DFT results

- Ba<sub>2</sub>SrLa<sub>3</sub>N<sub>3</sub>O<sub>3</sub> [Cm]: LDA (remark: doubtful: it includes the strain energy of another functional's geometry) BaLaNO–SrLaNO mixing energy (R3m endmembers as reference) 3.504 meV per atom